Calculated properties

HISS predicts that a near-interface Si-N bond in nitrided SiO2 on Si(001) (1.5 Å into the amorphous SiO2 from interface 1, total charge 0, reaction: Si-N + HCl → Si-Cl + H-N) (remark: one path at one site in one model; may include a change elsewhere in the stack; not checked against measurements) has an energy of the initial state relative to the neutral site alone and HCl in the gas of 0.89 eV, an energy of the transition state relative to the neutral site alone and HCl in the gas of 3.91 eV and an energy of the final state relative to the neutral site alone and HCl in the gas of 1.29 eV.